Calculated properties

crystal; system; theory; IAO net charge q(Co) [e]; q(L-tart), IAO [e]; IAO group charge averaged over the water ligands [e]; IAO partial charge of the most positively charged hydrogen atom [e]
aqueous [Co(C4H5O6)(H2O)4]²⁺ ion; "octahedral, singlet, ligand bound by 1 alcohol OH and 1 carboxyl O, protonated at alcohol O, carboxyl O and coordinated alcohol O; ligand, in any protonation state: L-tartrate"; ωB97M-V/SMD//B3LYP-D4 with no outer waters; 1.50; -0.33; 0.21; 0.461